MEAM (force field) run on NiMn2Cr in Fm-3m finished: arithmetic mean of the Voigt and Reuss shear moduli = 34.58 GPa, Young's modulus (Voigt–Reuss–Hill average) = 96.76 GPa, stiffness matrix element C11 = 166.6 GPa, stiffness matrix element C12 = 156.2 GPa, stiffness matrix element C44 = 91.96 GPa, Poisson's ratio (Voigt–Reuss–Hill average) = 0.399
MEAM (force field) run on CoFe2Mn in Pmm2 finished: arithmetic mean of the Voigt and Reuss shear moduli = 66.91 GPa, Young's modulus (Voigt–Reuss–Hill average) = 178.7 GPa, Poisson's ratio (Voigt–Reuss–Hill average) = 0.335, speed of sound (longitudinal, polycrystalline) = 5.785 km s⁻¹, polycrystalline shear wave velocity = 2.881 km s⁻¹, Debye temperature from elastic constants = 425.0 K
PET-MAD-S 1.6+D3(BJ) (machine-learned potential) run on In2Te4S in C2/m finished: arithmetic mean of the Voigt and Reuss shear moduli = 11.57 GPa, Young's modulus (Voigt–Reuss–Hill average) = 29.55 GPa, ω_max(Γ) of the simulation cell = 215.1 cm-1, Poisson's ratio (Voigt–Reuss–Hill average) = 0.277
PET-OMat-S (machine-learned potential) run on Pd2Ni3PtSi4 in Amm2 finished: arithmetic mean of the Voigt and Reuss shear moduli = 51.37 GPa, Young's modulus (Voigt–Reuss–Hill average) = 141.0 GPa, ω_max(Γ) of the simulation cell = 412.1 cm-1, mixing energy relative to PdNi2Si2 and PdPt2Si2 in the P4/mbm structure = 20.24 meV per atom, Poisson's ratio (Voigt–Reuss–Hill average) = 0.372, speed of sound (longitudinal, polycrystalline) = 5.303 km s⁻¹
PBEsol run on In3As2P in Cmc2_1 finished: arithmetic mean of the Voigt and Reuss shear moduli = 27.27 GPa, Young's modulus (Voigt–Reuss–Hill average) = 70.76 GPa, ω_max(Γ) of the simulation cell = 314.4 cm-1, mixing energy relative to InP and InAs in the P63mc structure = 2.186 meV per atom, Poisson's ratio (Voigt–Reuss–Hill average) = 0.297, Vickers hardness predicted by an empirical model = 4.118 GPa
PBEsol run on In2Ag2Te3Se in C2 finished: arithmetic mean of the Voigt and Reuss shear moduli = 14.44 GPa, Young's modulus (Voigt–Reuss–Hill average) = 39.25 GPa, ω_max(Γ) of the simulation cell = 188.7 cm-1, mixing energy relative to AgInTe2 and AgInSe2 in the I-42d structure = 5.757 meV per atom, Poisson's ratio (Voigt–Reuss–Hill average) = 0.359, speed of sound (longitudinal, polycrystalline) = 3.316 km s⁻¹
PBEsol run on KMnSbI6 in P312 finished: arithmetic mean of the Voigt and Reuss shear moduli = 4.57 GPa, Young's modulus (Voigt–Reuss–Hill average) = 12.06 GPa, stiffness matrix element C11 = 25.69 GPa, stiffness matrix element C12 = 13.40 GPa, stiffness matrix element C13 = 8.19 GPa, stiffness matrix element C33 = 9.08 GPa
PET-OMat-S (machine-learned potential) run on Cu2NaKRb2As2 in Pm finished: arithmetic mean of the Voigt and Reuss shear moduli = 7.46 GPa, Young's modulus (Voigt–Reuss–Hill average) = 19.54 GPa, ω_max(Γ) of the simulation cell = 266.0 cm-1, mixing energy relative to RbKCuAs and RbNaCuAs in the Ama2 structure = -2.673 meV per atom, Poisson's ratio (Voigt–Reuss–Hill average) = 0.311, speed of sound (longitudinal, polycrystalline) = 2.727 km s⁻¹
PET-OMAD-S (machine-learned potential) run on Nb2Zr2B3 in C2/m finished: arithmetic mean of the Voigt and Reuss shear moduli = 91.39 GPa, Young's modulus (Voigt–Reuss–Hill average) = 229.7 GPa, ω_max(Γ) of the simulation cell = 598.2 cm-1, Poisson's ratio (Voigt–Reuss–Hill average) = 0.257, speed of sound (longitudinal, polycrystalline) = 6.553 km s⁻¹, polycrystalline shear wave velocity = 3.750 km s⁻¹
SevenNet-0 (machine-learned potential) run on HfZn3AlGa2 in C2/m finished: arithmetic mean of the Voigt and Reuss shear moduli = 29.81 GPa, Young's modulus (Voigt–Reuss–Hill average) = 79.26 GPa, ω_max(Γ) of the simulation cell = 274.6 cm-1, mixing energy relative to HfZn3Ga3 and HfZn3Al3 in the R-3m structure = -4.256 meV per atom, Poisson's ratio (Voigt–Reuss–Hill average) = 0.330, speed of sound (longitudinal, polycrystalline) = 4.093 km s⁻¹
r2SCAN run on antiperovskite SnBa3O in Pm-3m finished: arithmetic mean of the Voigt and Reuss shear moduli = 27.90 GPa, Young's modulus (Voigt–Reuss–Hill average) = 68.10 GPa, stiffness matrix element C11 = 75.93 GPa, stiffness matrix element C12 = 22.94 GPa, stiffness matrix element C44 = 28.88 GPa, Poisson's ratio (Voigt–Reuss–Hill average) = 0.221
PBEsol run on Hg4CdTe5 in I-4m2 finished: arithmetic mean of the Voigt and Reuss shear moduli = 13.73 GPa, Young's modulus (Voigt–Reuss–Hill average) = 37.16 GPa, stiffness matrix element C11 = 65.46 GPa, stiffness matrix element C12 = 25.09 GPa, stiffness matrix element C13 = 36.68 GPa, stiffness matrix element C33 = 51.16 GPa [expt.: Hg0.8Cd0.2Te (alloy, F-43m): Young's modulus = 48.1 GPa (single crystal, (111) face, Bridgman-grown)]
PET-OMAD-S (machine-learned potential) run on MgBaGe in P4/nmm finished: arithmetic mean of the Voigt and Reuss shear moduli = 22.44 GPa, Young's modulus (Voigt–Reuss–Hill average) = 54.61 GPa, stiffness matrix element C11 = 72.91 GPa, stiffness matrix element C12 = 7.11 GPa, stiffness matrix element C13 = 19.24 GPa, stiffness matrix element C33 = 52.51 GPa
SevenNet-l3i5 (machine-learned potential) run on W12AlNb2 in I4/m finished: arithmetic mean of the Voigt and Reuss shear moduli = 76.56 GPa, Young's modulus (Voigt–Reuss–Hill average) = 210.7 GPa, stiffness matrix element C11 = 387.8 GPa, stiffness matrix element C12 = 226.7 GPa, stiffness matrix element C13 = 235.8 GPa, stiffness matrix element C33 = 377.2 GPa
PET-OMAD-S (machine-learned potential) run on Zn2BeSeTe2 in P3m1 finished: arithmetic mean of the Voigt and Reuss shear moduli = 28.63 GPa, Young's modulus (Voigt–Reuss–Hill average) = 73.26 GPa, stiffness matrix element C11 = 97.19 GPa, stiffness matrix element C12 = 34.53 GPa, stiffness matrix element C13 = 30.23 GPa, stiffness matrix element C33 = 113.9 GPa
rev-vdW-DF2 run on Al3InSe4 in Cm finished: arithmetic mean of the Voigt and Reuss shear moduli = 17.05 GPa, Young's modulus (Voigt–Reuss–Hill average) = 42.65 GPa, ω_max(Γ) of the simulation cell = 423.3 cm-1, mixing energy relative to InSe and AlSe in the R3m structure = 4.742 meV per atom, Poisson's ratio (Voigt–Reuss–Hill average) = 0.251
PBEsol run on Cd3Hg2SeTe4 in R3m finished: arithmetic mean of the Voigt and Reuss shear moduli = 14.01 GPa, Young's modulus (Voigt–Reuss–Hill average) = 37.91 GPa, stiffness matrix element C11 = 66.32 GPa, stiffness matrix element C12 = 33.97 GPa, stiffness matrix element C13 = 29.32 GPa, stiffness matrix element C33 = 69.31 GPa
AM05 run on PtCuMo6 in Pm-3 finished: arithmetic mean of the Voigt and Reuss shear moduli = 113.2 GPa, Young's modulus (Voigt–Reuss–Hill average) = 299.2 GPa, mixing energy relative to Mo3Pt and Mo3Cu in the Pm-3n structure = -8.862 meV per atom, Poisson's ratio (Voigt–Reuss–Hill average) = 0.322, speed of sound (longitudinal, polycrystalline) = 6.067 km s⁻¹, polycrystalline shear wave velocity = 3.112 km s⁻¹
PET-OMat-S (machine-learned potential) run on YNi3Si2 in P63/mmc finished: arithmetic mean of the Voigt and Reuss shear moduli = 55.13 GPa, Young's modulus (Voigt–Reuss–Hill average) = 145.8 GPa, stiffness matrix element C11 = 240.9 GPa, stiffness matrix element C12 = 148.9 GPa, stiffness matrix element C13 = 79.70 GPa, stiffness matrix element C33 = 173.5 GPa
GFN1-xTB (tight binding) run on Ga3InP3As in Pm finished: arithmetic mean of the Voigt and Reuss shear moduli = 33.83 GPa, Young's modulus (Voigt–Reuss–Hill average) = 87.24 GPa, Poisson's ratio (Voigt–Reuss–Hill average) = 0.289, Vickers hardness predicted by an empirical model = 5.109 GPa, speed of sound (longitudinal, polycrystalline) = 5.110 km s⁻¹, polycrystalline shear wave velocity = 2.783 km s⁻¹
PBEsol run on CdScCsCl6 in P312 finished: arithmetic mean of the Voigt and Reuss shear moduli = 5.93 GPa, Young's modulus (Voigt–Reuss–Hill average) = 15.85 GPa, stiffness matrix element C11 = 30.63 GPa, stiffness matrix element C12 = 15.70 GPa, stiffness matrix element C13 = 11.50 GPa
PET-OMat-S (machine-learned potential) run on Ho2Fe6BC3 in P-6m2 finished: arithmetic mean of the Voigt and Reuss shear moduli = 136.5 GPa, Young's modulus (Voigt–Reuss–Hill average) = 344.2 GPa, ω_max(Γ) of the simulation cell = 694.6 cm-1, mixing energy relative to HoFe3B2 and HoFe3C2 in the P6/mmm structure = 4.146 meV per atom, Poisson's ratio (Voigt–Reuss–Hill average) = 0.261, speed of sound (longitudinal, polycrystalline) = 6.667 km s⁻¹
MACE-MPA-0 (machine-learned potential) run on PtPdGe in P4/nmm finished: arithmetic mean of the Voigt and Reuss shear moduli = 20.45 GPa, Young's modulus (Voigt–Reuss–Hill average) = 58.84 GPa, stiffness matrix element C11 = 180.4 GPa, stiffness matrix element C12 = 153.5 GPa, stiffness matrix element C13 = 130.3 GPa, stiffness matrix element C33 = 254.3 GPa
PET-MAD-S 1.6+D3(BJ) (machine-learned potential) run on WMoBa6O12 in R-3 finished: arithmetic mean of the Voigt and Reuss shear moduli = 24.30 GPa, Young's modulus (Voigt–Reuss–Hill average) = 67.08 GPa, stiffness matrix element C11 = 132.8 GPa, stiffness matrix element C12 = 70.53 GPa, stiffness matrix element C13 = 75.77 GPa, stiffness matrix element C33 = 129.9 GPa